Sb/1T-PtS₂ monolayer with one upper-face S monovacancy (one Sb atom, no substrate) by rev-vdW-DF2 on r2SCAN+rVV10 geometries (remark: the same calculation in r2SCAN+rVV10 missed its lab check; may not be converged) → binding energy (at its deepest site, against the free atom, positive if bound) 3.44 eV, energy relative to the free atom (at the transition state for passing through) -0.61 eV, energy relative to an adatom on the pristine sheet (at its deepest site) -2.31 eV, energy relative to an adatom on the pristine sheet (at the transition state for passing through) 0.53 eV